Simulation summary

Crystal, System, Method, Remark, Result
CH2CHC* dissociation to CHCHC* + H* on the Al3Sc(111) surface exposing both Al and Sc, -, RPBE//rev-vdW-DF2, not checked against measurements, reaction energy (each species adsorbed separately) -0.08 eV
the reaction SiH2N(CH3)2* → SiHN(CH3)2* + H* on Co/Si-terminated CoSi(100), -, RPBE//rev-vdW-DF2, not checked against measurements, reaction energy (each species adsorbed separately) 0.28 eV
dissociation of cyclic CH(SiCl2)CHCHCHCH* into (Cp)* + SiCl2* on Si-terminated Mo3Si(110), -, r²SCAN+rVV10//rev-vdW-DF2, not checked against measurements, reaction energy (each species adsorbed separately) 0.50 eV
SiHN(CH3)2* → N(CH3)2* + SiH* on Mo(110), -, RPBE//rev-vdW-DF2, not checked against measurements, reaction energy (each species adsorbed separately) 0.10 eV
chlorinated monoclinic HfO2(-111) surface with 2.3 terminal and 6.9 bridging Cl atoms per nm², "reaction Cl* + MoOCl4 → MoOCl5* (bound by one of its O in the place of that Cl), 1.31 nm² cell", ωB97M-V//r²SCAN+rVV10, not checked against measurements; includes the strain of a crowded layer, reaction energy (from the separated reactants to the adsorbed products) 0.27 eV
"hydroxylated m-ZrO2(-111), bridging OH coverage 4.5 nm⁻²", "reaction O-H* + Hf(NMe2)4 → O-Hf(NMe2)3* + HNMe2 (Hf(NMe2)4 = tetrakis(dimethylamido)hafnium) at a full inhibitor layer of acetic acid (bound by AcOH + OH* → C2H3O2* + H2O; 4.5 per nm²), less one molecule per cell,, 1.33 nm² cell", ωB97M-V//r²SCAN+rVV10, not checked against measurements, reaction energy (from the separated reactants to the adsorbed products) -1.89 eV; reaction energy (from the separated reactants to the separated products) -2.15 eV
a-TiO2 (4.1 OH/nm²), "reaction [C2H5O]* + MoCl5 → Cl* + [C2H5O]MoCl4 at a full inhibitor layer of ethanol (bound by EtOH + OH* → C2H5O* + H2O; 4.1 per nm²), less one molecule per cell,, 1.46 nm² cell", optB88-vdW//r²SCAN+rVV10, not checked against measurements; one patch of a glass that a learned potential made, reaction energy (from the separated reactants to the separated products) -0.36 eV
conversion of adsorbed CH3CNC and adsorbed oxygen into adsorbed CH2CNC and adsorbed OH on Ru(10-15), -, r²SCAN+rVV10//rev-vdW-DF2, not checked against measurements, reaction energy (each species adsorbed separately) 0.26 eV
surface reaction AlH2Br* → AlH2* + Br* on the Al-terminated γ-TiAl(110) surface, -, optB88-vdW//rev-vdW-DF2, this method puts whole depositions too far uphill; a bond is so stretched that an adsorbate may be little more than its pieces, reaction energy (each species adsorbed separately) 0.40 eV
clean (110) surface of tungsten, "reaction Ru(tmm)(CO)3 → Ru(tmm)(CO)2* + CO* (Ru(tmm)(CO)3 = tricarbonyl(trimethylenemethane)ruthenium) at a full inhibitor layer of pyridine (bound by pyridine → C5H4N* + ½ H2; 4.7 per nm²), 1.48 nm² cell", r²SCAN+rVV10, "not checked against measurements; the inhibitors move aside, over an unknown barrier", reaction energy (from the separated reactants to the adsorbed products) -0.06 eV
reaction Ta(CH3O)5* + H* → Ta(CH3O)4* + CH3OH* on Al-terminated Al3Ta(110), -, RPBE//rev-vdW-DF2, this method puts whole depositions too far uphill, reaction energy (each species adsorbed separately) 0.60 eV
elementary step CF2O* + * → CF2* + O* on Ir(211), -, r²SCAN+rVV10//rev-vdW-DF2, not checked against measurements, reaction energy (each species adsorbed separately) -0.60 eV
Al3O3N glass, "reaction Al-O + H2O → Al-OH + H-O of one molecule with one Al-O bond, at one 1.84 Å bond picked as typical, with the attacked Al bonded to 3 O and 1 N, and the leaving O to 3 Al at angles of 112° and 141° to the bond", rev-vdW-DF2 on r²SCAN+rVV10 geometries, the same calculation in r2SCAN+rVV10 missed its lab check on reaction energies; a learned potential made the glass; other bonds change too; the search is unsure in glasses with a metal; the molecule falls apart with no barrier, "reaction energy (from the free gas and the empty glass, negative if favourable) 1.00 eV"
SiCl2SiCl3* dissociation to SiCl3* + SiCl2* on Si-terminated MoSi2(112) (tetragonal phase), -, r²SCAN+rVV10//rev-vdW-DF2, not checked against measurements, reaction energy (each species adsorbed separately) -0.58 eV
the reaction Si2H6* → 2 SiH3* on Si-terminated CoSi2(111) precovered with 16.1 Si per nm², 1.12 nm² cell, RPBE//rev-vdW-DF2, not checked against measurements, reaction energy (each species adsorbed separately) -1.07 eV
"reaction CH3C(CH2)NC(CH3)NCCH2(a) → CH2C(CH2)NC(CH3)NCCH2(a) + H(a) on δ-Ni2Si(100), Ni termination, b < a < c axis convention", -, RPBE//rev-vdW-DF2, not checked against measurements, reaction energy (each species adsorbed separately) 0.39 eV
reaction AlCpI* → Al(Cp)* + I* on Al/Co-terminated CoAl(110), -, r²SCAN+rVV10//rev-vdW-DF2, this method puts whole depositions too far uphill; the slab's lower magnetic state isn't used, reaction energy (each species adsorbed separately) -0.25 eV
dissociation of adsorbed SiF3N(CH3)2 into SiF2N(CH3)2* and F* on Si-terminated TaSi2(10-12), -, optB88-vdW//rev-vdW-DF2, not checked against measurements, reaction energy (each species adsorbed separately) -0.70 eV
reaction Al(acac)I2* → AlI2* + acac* on Al-terminated θ-CuAl2(001), acac: acetylacetonate, RPBE//rev-vdW-DF2, this method puts whole depositions too far uphill; an adsorbate has partly split; the surface itself rearranges, reaction energy (each species adsorbed separately) 0.01 eV
acac ligand loss from Zn(acac)* to give Zn* + acac* on Co(0001), acac: acetylacetonate, optB88-vdW//rev-vdW-DF2, this method puts whole depositions too far uphill, reaction energy (each species adsorbed separately) -0.03 eV
a-SiO2 (4.1 OH/nm²), "reaction [C2H3O2]* + Hf(NEtMe)4 → NEtMe* + [C2H3O2]Hf(NEtMe)3 (Hf(NEtMe)4 = tetrakis(ethylmethylamido)hafnium) at a full inhibitor layer of acetic acid (bound by AcOH + OH* → C2H3O2* + H2O; 3.4 per nm²), less one molecule per cell,, 1.45 nm² cell", ωB97M-V//r²SCAN+rVV10, not checked against measurements; one patch of a glass that a learned potential made; the slab has a lower form, reaction energy (from the separated reactants to the adsorbed products) -1.76 eV; reaction energy (from the separated reactants to the separated products) -0.77 eV
AlH(CH3)Cl* dissociation to AlH(CH3)* + Cl* on the RhAl(110) surface exposing both Al and Rh, -, r²SCAN+rVV10//rev-vdW-DF2, this method puts whole depositions too far uphill; a bond is so stretched that an adsorbate may be little more than its pieces, reaction energy (each species adsorbed separately) -0.06 eV
"otherwise H-covered germanium(001)-2×1, strained by +1.5% in-plane", "reaction Cl* + H* → HCl(g) (recombinative desorption) at neighbouring atoms of two dimers in one row (Ge-Cl and Ge-H), 2.64 nm² cell", r²SCAN+rVV10, not checked against measurements, reaction energy (to the separated products) 2.36 eV
hydrogenated amorphous silicon carbide (SiC:H) with 42% H (modelled as Si40C44H60), "reaction Si-H + NH3 → Si-NH2 + H2 of one molecule with one Si-H bond, at one 1.49 Å bond picked for a low transition state, with the attacked Si bonded to 1 H and 3 C, and the leaving H to 1 Si", r²SCAN on r²SCAN+rVV10 geometries, the same calculation in r2SCAN+rVV10 missed its lab check on reaction energies; the glass is a bond-switching model, "reaction energy (from the free gas and the empty glass, with the by-product removed to the gas, negative if favourable) -0.30 eV"